First-principles data

crystal  case  functional  remark  result
a-InGaZnO (In:Ga:Zn = 2:1:3)  O atom (bonded to 2 In and 2 Zn; 3.77 Å from the defect) at interstitial H (charge +1; as a hydroxyl; nearest metals Zn at 2.3 Å, Zn at 2.5 Å, Zn at 2.5 Å, Zn at 2.6 Å and Ga at 2.8 Å)  r2SCAN  such values missed their lab check; a learned potential made the glass  quadrupole coupling C_Q of ¹⁷O 3.58 MHz; field-gradient asymmetry η 0.14
amorphous In-Ga-Zn oxide (In:Ga:Zn = 2:3:1)  O atom (bonded to 2 In, 1 Ga and 1 Zn at 1.84 to 2.48 Å), defect-free, quenched sample 7  r²SCAN with semicore states  such values missed their lab check; a learned potential made the glass  quadrupole coupling C_Q of ¹⁷O -2.00 MHz
amorphous-phase In2O3  O atom (bonded to 4 In at 2.09 to 2.42 Å), defect-free, quenched sample 7  LAK on r²SCAN geometries  such values missed their lab check; a learned potential made the glass  quadrupole coupling C_Q of ¹⁷O -2.20 MHz
a-InGaZnO (In:Ga:Zn = 5:1:6)  O atom (bonded to 3 In and 1 Zn at 1.96 to 2.25 Å), defect-free, quenched sample 6  LAK on r²SCAN geometries  such values missed their lab check; a learned potential made the glass  quadrupole coupling C_Q of ¹⁷O -1.86 MHz
amorphous In-Ga-Zn oxide (In:Ga:Zn = 1:2:1)  O atom (bonded to 1 Ga and 3 Zn at 1.90 to 2.06 Å), defect-free, quenched sample 7  LAK on r²SCAN geometries  such values missed their lab check; a learned potential made the glass  quadrupole coupling C_Q of ¹⁷O 2.11 MHz
amorphous In-Zn-O with In:Zn = 1:3  O atom (bonded to 1 In and 3 Zn; 3.43 Å from the defect) at an O vacancy (charge +2; the missing O was bonded to 4 Zn; nearest metals Zn at 1.8 Å, Zn at 1.9 Å, Zn at 2.0 Å, Zn at 2.1 Å and Zn at 3.0 Å)  LAK on r²SCAN geometries  such values missed their lab check; a learned potential made the glass; the sign means little, as η is near 1  quadrupole coupling C_Q of ¹⁷O -2.20 MHz
amorphous Ga-Zn-O with Ga:Zn = 1:1  O atom (bonded to 2 Ga and 1 Zn; 3.17 Å from the defect) at interstitial H (charge -1; as H on metal; nearest metals Zn at 1.6 Å, Ga at 2.1 Å, Ga at 2.4 Å, Zn at 3.0 Å and Zn at 3.1 Å)  r2SCAN  such values missed their lab check; a learned potential made the glass; usually not the lowest form at this charge  quadrupole coupling C_Q of ¹⁷O 5.61 MHz; field-gradient asymmetry η 0.38
amorphous Ga-Zn-O with Ga:Zn = 1:2  O atom (bonded to 2 Ga and 1 Zn; 2.50 Å from the defect) at an O vacancy (charge +2; the missing O was bonded to 2 Ga and 1 Zn; nearest metals Zn at 2.8 Å, Ga at 2.9 Å, Ga at 3.0 Å, Zn at 3.0 Å and Ga at 3.3 Å)  LAK on r²SCAN geometries  such values missed their lab check; a learned potential made the glass; includes a lasting rearrangement of the glass  quadrupole coupling C_Q of ¹⁷O 3.56 MHz
amorphous Ga-Zn-O with Ga:Zn = 5:1  O atom (bonded to 3 Ga; 2.74 Å from the defect) at an O vacancy (charge 0; the missing O was bonded to 3 Ga; nearest metals Ga at 1.4 Å, Ga at 1.6 Å, Ga at 2.0 Å, Ga at 2.8 Å and Zn at 3.1 Å)  r2SCAN  such values missed their lab check; a learned potential made the glass  quadrupole coupling C_Q of ¹⁷O 4.74 MHz; field-gradient asymmetry η 0.83
amorphous In-Zn-O with In:Zn = 2:1  O atom (neighbours In at 2.14 Å (which has 5 O), In at 2.17 Å (6 O), In at 2.19 Å (5 O), In at 2.25 Å (5 O); 2.91 Å from the defect) at an O vacancy (charge +2; the missing O was bonded to 2 In and 2 Zn; nearest metals Zn at 2.0 Å, In at 2.2 Å, Zn at 2.3 Å, In at 2.4 Å and In at 3.6 Å)  r2SCAN  such values missed their lab check; a learned potential made the glass; includes a lasting rearrangement of the glass; the sign means little, as η is near 1  quadrupole coupling C_Q of ¹⁷O 2.68 MHz; field-gradient asymmetry η 0.93
amorphous In-Ga-O with In:Ga = 1:5  O atom (bonded to 1 In and 2 Ga; 3.90 Å from the defect) at an O vacancy holding one H (charge +1; as H on metal; the missing O was bonded to 3 Ga; nearest metals Ga at 1.5 Å, Ga at 1.9 Å, Ga at 3.4 Å, Ga at 3.6 Å and Ga at 3.6 Å)  LAK on r²SCAN geometries  such values missed their lab check; a learned potential made the glass; includes a lasting rearrangement of the glass  quadrupole coupling C_Q of ¹⁷O 5.38 MHz
a-InGaZnO4 (low density, 5.24 g/cc)  O atom (bonded to 1 Ga and 2 Zn; 2.75 Å from the defect) at an O vacancy with one H 2.4 Å away (charge -1; as H on metal; the missing O was bonded to 1 Ga and 2 Zn; the metals nearest to the vacant site are Zn at 1.5 Å, Ga at 1.6 Å, Zn at 1.6 Å, Zn at 3.5 Å and Ga at 3.6 Å)  HSE06 on r²SCAN geometries  such values missed their lab check; a learned potential made the glass; metals trap two of the electrons, and in HSE06 such forms are almost never as stable as charge +1  quadrupole coupling C_Q of ¹⁷O 5.25 MHz
a-InGaZnO (In:Ga:Zn = 1:1:2)  O atom (bonded to 1 In, 1 Ga and 1 Zn; 3.90 Å from the defect) at an O vacancy (charge +2; the missing O was bonded to 1 In and 2 Zn; nearest metals Zn at 2.0 Å, Zn at 2.4 Å, In at 2.7 Å, Ga at 3.1 Å and Ga at 3.5 Å)  HSE06 on r²SCAN geometries  such values missed their lab check; a learned potential made the glass  quadrupole coupling C_Q of ¹⁷O 5.93 MHz
a-InGaZnO (In:Ga:Zn = 1:4:1)  O atom (bonded to 3 Ga; 2.82 Å from the defect) at an O vacancy (charge 0; the missing O was bonded to 1 In and 2 Ga; nearest metals In at 1.2 Å, Ga at 1.6 Å, Ga at 3.2 Å, Ga at 3.3 Å and Ga at 3.4 Å)  HSE06 on r²SCAN geometries  such values missed their lab check; a learned potential made the glass; includes a lasting rearrangement of the glass  quadrupole coupling C_Q of ¹⁷O 5.94 MHz
amorphous In-Zn-O with In:Zn = 1:2  O atom (bonded to 2 In and 2 Zn; 2.82 Å from the defect) at interstitial H (charge -1; as H on metal; nearest metals Zn at 1.6 Å, In at 1.8 Å, Zn at 2.3 Å, Zn at 3.3 Å and In at 3.4 Å)  HSE06 on r²SCAN geometries  such values missed their lab check; a learned potential made the glass; usually not the lowest form at this charge  quadrupole coupling C_Q of ¹⁷O 2.04 MHz
a-InGaZnO (In:Ga:Zn = 3:1:1)  O atom (bonded to 1 In, 1 Ga and 1 Zn; 2.48 Å from the defect) at an O vacancy holding one H (charge +1; as H on metal; the missing O was bonded to 2 In and 2 Zn; nearest metals Zn at 1.5 Å, In at 2.2 Å, In at 2.3 Å, Zn at 2.3 Å and Zn at 3.4 Å)  HSE06 on r²SCAN geometries  such values missed their lab check; a learned potential made the glass; the sign means little, as η is near 1  quadrupole coupling C_Q of ¹⁷O -3.24 MHz